Computed values

When Ga2HgS2Se2 (space group C2) (pressurized to 2 GPa) is calculated with r2SCAN (remark: without LO-TO splitting), the highest phonon wavenumber at q = 0 (without LO–TO splitting) is 359 cm⁻¹.
When Co4PdPt (space group P2/m) is calculated with PBEsol, the density of electronic states g(E) within roughly 0.2 eV on either side of the Fermi level is 0.845 states/eV per atom, the spin polarization near E_F is -58.05 %, the polycrystalline shear modulus in the Voigt-Reuss-Hill approximation is 113.0 GPa, the modulus of elasticity (Hill average) is 292.6 GPa, the largest local spin magnetic moment μ_spin is 1.821 μB and the ν_VRH is 0.294.
When BeCd3Se2Te2 (space group Cmm2) is calculated with PBEsol (remark: doubtful), the static dielectric constant κ is 11.
When paraelectric Al2BaO4 (strained +3.6% in shear between [1-100] and [0001]) is calculated with rigid-ion Morse (force field), the ΔE vs. the undeformed cell is 0.365 meV atom⁻¹ and the σ_shear is 0.252 GPa.
When CoCu2Ni (space group C2/m) is calculated with PBEsol+DMFT, the long-time d-shell moment in the paramagnet (maximum over sites) is 0.991 μB, the largest instantaneous d-shell magnetic moment is 1.645 μB and the effective mass enhancement is 2.551.
We ran CAM-B3LYP on FH2MgRb (space group P4/mmm) (remark: without LO-TO splitting) and found that its highest phonon wavenumber at q = 0 (without LO–TO splitting) is 1068 cm⁻¹.
When BaO8PdV2 (space group P-3) (+1% equibiaxial strain in (11-20)) is calculated with DD-RSH-CAM, the calculated E_gap is 4.5 eV.
When CaKRbSe4Zn2 (space group Cm) is calculated with optB88-vdW, the calculated E_gap is 1.7 eV.
When Na2PSe4Tl (space group I-42m) (pressurized to 2 GPa) is calculated with HSE12s, the calculated minimum direct band gap is 2.814 eV.
We ran PET-OMat-S (machine-learned potential) on CuPtTi4 (space group P4/mmm) and found that its B_0 is 134 GPa.
When LaPtSi (space group I41md) (-0.5% equibiaxial strain in (001)) is calculated with r²SCAN+SOC, the density of electronic states g(E) within roughly 0.2 eV on either side of the Fermi level is 0.581 states/eV per atom, the ΔE vs. the undeformed cell is 0.553 meV atom⁻¹ and the average in-plane stress (tensile positive) is -0.811 GPa.
When HfO4Zn2 (space group C2/m) ((010)-plane biaxial strain: +1%, cell clamped out of plane) is calculated with MACE-MPA-0+D3(BJ) (machine-learned potential), the min. optical phonon freq. at Γ (imag. as negative) is 86.02 cm⁻¹.